Simulation summary

## gas-phase dissociative attachment (e + V(SH)4 → SH⁻ + V(SH)3)
r2SCAN-D4//ωB97X-D3(BJ) results
remark: not checked against measurements
E_th (thermochemical, 0 K): 0.67 eV

## gas-phase dissociative electron attachment e⁻ + MgEt(OH) → Mg(OH)⁻ + C2H5
PBE0-D3(BJ)//ωB97X-D3(BJ) results
remark: not checked against measurements
E_th (thermochemical, 0 K): 1.14 eV

## gas-phase electron-impact dissociative ionization e + FeF(CO)3 → FeF(CO)2⁺ + CO + 2e
B2GP-PLYP-D3(BJ)//ωB97X-D3(BJ) results
remark: not checked against measurements; a ground state's spin is unsure; spin-contaminated
E_th (thermochemical, 0 K): 8.41 eV

## I atom elimination from SiHBrI2 upon gas-phase electron capture to leave the SiHBrI⁻ anion
CCSD(T)//ωB97X-D3(BJ) results
remark: not checked against measurements
E_th (thermochemical, 0 K): 0.27 eV

## gas-phase dissociative attachment (e + Ir(SiH3)(CO)3 → SiH3⁻ + Ir(CO)3)
r2SCAN-D4//ωB97X-D3(BJ) results
remark: not checked against measurements
E_th (thermochemical, 0 K): 1.68 eV

## gas-phase ion-pair formation e⁻ + GaH3(py) → GaH2(py)⁺ + H⁻ + e⁻, py: pyridine
B2GP-PLYP-D3(BJ)//ωB97X-D3(BJ) results
remark: not checked against measurements
E_th (thermochemical, 0 K): 7.93 eV

## gas-phase electron-impact dissociative ionization SnCl3(NiPr2) + e⁻ → Cl⁺ + SnCl2(NiPr2) + 2e⁻
r2SCAN-D4//ωB97X-D3(BJ) results
remark: not checked against measurements
E_th (thermochemical, 0 K): 16.15 eV

## gas-phase ion-pair formation e⁻ + ZrCp2Me2 → ZrCpMe2⁺ + Cp⁻ + e⁻
PBE0-D3(BJ)//ωB97X-D3(BJ) results
remark: not checked against measurements
E_th (thermochemical, 0 K): 8.34 eV

## gas-phase dissociative ionization e⁻ + TaCl4(OtBu) → TaCl4 + OtBu⁺ (rearranged) + 2 e⁻
r2SCAN-D4//ωB97X-D3(BJ) results
remark: not checked against measurements
E_th (thermochemical, 0 K): 10.16 eV

## gas-phase dissociative ionization e⁻ + TiCp(NH2) → Ti(NH2)⁺ + Cp + 2 e⁻
B2GP-PLYP-D3(BJ)//ωB97X-D3(BJ) results
remark: not checked against measurements
E_th (thermochemical, 0 K): 10.73 eV

## gas-phase electron-impact dissociative ionization e + BH2(NCO) → BH2⁺ + NCO + 2e
PBE0-D3(BJ)//ωB97X-D3(BJ) results
remark: not checked against measurements
E_th (thermochemical, 0 K): 14.30 eV

## gas-phase dissociative electron attachment e⁻ + SbH2Et → SbHEt + H⁻
B2GP-PLYP-D3(BJ)//ωB97X-D3(BJ) results
remark: not checked against measurements
E_th (thermochemical, 0 K): 2.22 eV